Simulation summary

compound	space group	system	theory	remark	result
gaseous NbO2Cl	-	name: chlorodioxoniobium	G0W0@ωB97X-D3(BJ)//ωB97X-D3(BJ)	not checked against measurements	IE of occupied level 7, numbered from the top with degenerate levels merged 13.6 eV; IE of occupied level 8, numbered from the top with degenerate levels merged 13.8 eV; IE of occupied level 9, numbered from the top with degenerate levels merged 14.2 eV; IE of occupied level 10, numbered from the top with degenerate levels merged 24.6 eV; IE of occupied level 11, numbered from the top with degenerate levels merged 27.7 eV
4H-SiC	P63mc	Mg on Si's site next to Sc on Si's site, 4H polytype, charge +1, spin 2, on the hexagonal site of Si and the quasi-cubic site of Si, about Cs symmetry, nucleus: Mg with 4 C at 2.09 to 2.15 Å, part of the defect, 5.08 Å from the atom with the most spin	DD-PBE0 on HSE06 geometries	the ground state is unsure	²⁵Mg nuclear quadrupole coupling constant -0.91 MHz; Voronoi spin population of the atom 0.151 electrons
surface obtained by adding 10.2 Cl atoms per nm² to pristine Si(100) with tilted dimers in p(2×2) order	-	one impact of a neutral 35 eV Ar atom, incident along the normal, on a line that passes 1.55 Å from Cl 0.7 Å below the top and 1.81 Å from Cl 1.9 Å below the top, slab at 0 K, at the moment of the greatest force on the projectile	r2SCAN+rVV10 on r2SCAN geometries	not checked against measurements; one trajectory, not a mean	potential energy relative to the slab at rest and the projectile at infinity 8.70 eV
the reaction MoO2F2* → MoOF2* + O* on Mo(110) precovered with 10.7 CO per nm²	-	1.12 nm² cell	harmonic transition-state theory on rev-vdW-DF2	this method missed its lab check on clean surfaces' barriers; the layer rearranges into a higher form than its reference, and a lower one may exist; may be too fast, as any rise to the separated fragments isn't counted	log10 of the forward rate coefficient in s⁻¹ at 200 °C 0.3; log10 of the forward rate coefficient in s⁻¹ at 300 °C 2.4; log10 of the forward rate coefficient in s⁻¹ at 400 °C 3.9
α-cristobalite SiO₂(101) surface with 4.9 single silanol groups per nm²	-	band of the antisymmetric C-H stretch of CH3 bonded to C (4 modes per cell) at the reacting site after the step O-SiMe3* + AlMe2(OiPr) → O-AlMe(OiPr)* + SiMe4 (earlier: SiMe3(NMe2) binds at O-H and loses NMe2 as HNMe2), 1.6 nm² cell	r2SCAN+rVV10	such values missed their lab check in r2SCAN+rVV10; the product may have lower forms	lowest harmonic normal-mode frequency within the band 3092 cm^-1; maximum harmonic wavenumber among the band's modes 3102 cm^-1
Ge dangling bond (backed by two Si and one Ge) with added OH near the interface of SiO2 on relaxed Si0.5Ge0.5(001)	-	0.9 Å into the Si0.5Ge0.5 from interface 1	DFT-HSE06	one site in one model; the site was built around H, so may be tight; a lower structure may be missing; not checked against measurements	E_b (positive if bound) relative to an isolated OH radical at fixed charge 0 3.87 eV; OH removal energy to a free OH radical with E_F at the Si₀.₅Ge₀.₅ valence-band maximum 3.87 eV; binding energy of OH relative to the free radical (positive = bound), Fermi energy at the Si₀.₅Ge₀.₅ gap centre 3.71 eV; binding energy relative to the gas-phase OH radical (positive when bound), Fermi energy at the CBM of Si₀.₅Ge₀.₅ 3.24 eV
the aqueous conversion of [Ti(H2PO4)(OH)(H2O)4]⁺ (octahedral, doublet, ligand bound by 1 phosphoryl O, protonated at phosphoryl O ×2) to [Ti(H2PO4)(OH)(H2O)3]⁺ (square pyramidal, doublet, ligand bound by 1 phosphoryl O, protonated at phosphoryl O ×2)	-	balanced by liquid water; ligand, in any protonation state: phosphate	ωB97M-V/SMD//B3LYP-D4 with no outer waters	not checked against measurements	standard Gibbs free energy change at 25 °C 18.5 kJ/mol
monoclinic HfO₂	-	substitutional Lu impurity at the Hf site complexed with a substitutional Nb impurity at the Hf site, charge +1, spin 1/2, about C1 symmetry, nucleus: Hf with 7 O at 2.06 to 2.18 Å, 2.16 Å from the atom with the most spin	DD-PBE0 on HSE06 geometries	-	Voronoi spin population of the atom -0.013 electrons